Computed values

We ran DFT (LDA) on neutral Sb_{Te} in BiSbSe2Te [#160] (35-atom simulation cell, with respect to the elemental phases) (remark: doubtful: it includes the strain energy of another functional's geometry) and found that its formation energy is 1.10 eV.
When Sn2GeSi5 [#38] is calculated with GFN1-xTB (tight binding), the volume is 24.5 Å³/atom.
When SnSiO4 (100) [#31] (thickness t = 9.0 Å) is calculated with HSE06@PBE, the computed smallest direct gap is 1.960 eV.
We ran SCAN on neutral Va_{Si} (site 4 of 4) in Ge2Si [#156] (48-atom supercell) (remark: doubtful) and found that its net spin moment of the cell is 0.215 μB and its largest spin moment on one atom is 0.046 μB.
When neutral Va_{Si} (next to 3 Mo, 5 Si and 2 W) in WMoSi4 [#12] (36-atom supercell) is calculated with DFT-PBEsol, the density of states within about 0.4 eV of the Fermi level is 0.301 states/eV per atom.
When Ta3S2O2 [#6] is calculated with DFT-PBEsol, the volume is 16.2 Å³/atom.
We ran DFT-r2SCAN on a (111) film of AuIn2 (about 11 Å thick, with Sn for the outermost In) and found that its work function is 4.35 eV.
When HfZr3Se7S [#5] is calculated with GFN1-xTB (tight binding), the longitudinal speed of sound in a polycrystal is 3.529 km/s, the transverse speed of sound in a polycrystal is 1.981 km/s and the elastic Debye temperature is 221.7 K.
When MgZnO2 (11-20) [#156] (thickness t = 4.9 Å) is calculated with DFT (LDA), the ionization potential is 5.97 eV.
We ran WC on Hf2CN [#123] and found that its density of states within about 0.4 eV of the Fermi level is 0.229 states/eV per atom.
We ran DFT-PBE on neutral Va_{S} in NaCrSSe [#160] (28-atom supercell) and found that its net spin moment of the cell is 23 μB and its largest spin moment on one atom is 3.077 μB.
We ran optB86b-vdW on neutral Va_{Ge} in Ge3Si3N8 [#174] (28-atom simulation cell, with respect to the elemental phases) (remark: doubtful: it includes the strain energy of another functional's geometry) and found that its formation energy is 8.94 eV.
When As_{Se} (site 3 of 3) in a sheet of Sn3SSe3Te2 (doped with 11.1% arsenic) is calculated with DFT-PBEsol (remark: doubtful: the k-mesh, or the interpolation on it, may be too coarse), the work function is 5.37 eV.
We ran DFT-PBE on the (101) facet of Co2B (dicobalt boride) [#140] (thickness t = 6.5 Å) and found that its work function is 4.68 eV.
When Pt2Al3 [#164] is calculated with DFT (LDA), the density of states within about 0.4 eV of the Fermi level is 0.189 states/eV per atom.
We ran rev-vdW-DF2 on a sheet of tetragonal stannous oxide (N = 2 layers) and found that its cleavage energy is 0.42 J/m2.
When AlBN2 [Amm2] is calculated with rev-vdW-DF2, the computed band gap is 3.08 eV.
We ran DFT-PBE on Al_{Zn} (site 2 of 2) in 4H-zinc sulphide (doped with 6.25% aluminum) and found that its computed widest gap near the Fermi level is 1.945 eV and its computed gap between filled and empty levels is 0.000 eV. Experimentally, undoped ZnS (4H, P63mc) has a band gap of 3.85 eV.
We ran DFT-r2SCAN on neutral C_{i} in C15 Laves phase BaRh2 (24-atom supercell) and found that its largest shift of a host atom is 0.205 Å.
We ran PET-OMat-S (machine-learned potential) on Ta2VC3 (110) [#139] (thickness t = 4.4 Å) and found that its surface energy is 1.41 J/m2.
When a neutral Te-on-Bi antisite in GeBiSbTe4 [R3m] (28-atom cell, from the pure elements) is calculated with rev-vdW-DF2, the formation energy is 1.09 eV.
When the (010) surface of TlBiCl4 [Cmmm] (5.1 Å film) is calculated with DFT (LDA), the computed band gap is 2.25 eV.
We ran DFT-PBEsol on neutral H_{i} in NaCl-type protactinium nitride (Pa-rich limit, 32-atom supercell) and found that its formation energy is 0.46 eV.
We ran r²SCAN+D3(BJ) on a sheet of WMoS3Se [#8] (1 monolayer) (remark: doubtful) and found that its electron affinity is 4.24 eV.
When MoPI [#186] is calculated with DFT-r2SCAN, the density of states within about 0.4 eV of the Fermi level is 0.267 states/eV per atom.
When neutral Si_{Pt} (next to 2 Ge, 4 Pt and 4 Si) in Pt2GeSi [#26] (32-atom simulation cell, with respect to the elemental phases) is calculated with PET-OMAD-S (machine-learned potential), the formation energy is 2.27 eV.
When AlSb [F-43m] is calculated with DFT-PBE (remark: doubtful), the mean electronic relative permittivity is 12.16. When it is measured, the electronic permittivity is 9.88 (zincblende, 300 K).
We ran DFT-PBEsol on HfSnGeSiO8 [#5] and found that its formation energy is -2.30 eV/atom.
We ran DFT-PBEsol on LiGaSeS [#8] and found that its volume is 21.5 Å³/atom.
We ran DFT-PBEsol on the (001) facet of HfTiO4 (hafnium titanate) [#12] (thickness t = 14.5 Å) and found that its surface energy is 0.94 J/m2.
We ran PET-OMat-S (machine-learned potential) on Cr4MnVO8 [#216] (remark: not the ground state) and found that its transverse speed of sound in a polycrystal is 3.683 km/s and its elastic Debye temperature is 546.7 K.
We ran PBE+D3(BJ) on a sheet of InGa5Se4S2 [#8] (N = 2 layers) and found that its computed band gap is 1.53 eV.